| crystal | case | theory | remark | ΔE_r averaged over coverage from 0 to this value [eV] | incremental reaction energy, averaged from 2.4 per nm² up to this coverage [eV] |
|---|---|---|---|---|---|
| Si(110), with one H on each top Si atom, after adsorbing 3.2 HF per nm² | reaction HF(g) → HF(surface, split or whole), 1.25 nm² cell | HSE06//r2SCAN+rVV10 | r2SCAN+rVV10 missed its lab check on metals; a rebuilt layer, which a real surface needn't reach | -0.85 | -0.92 |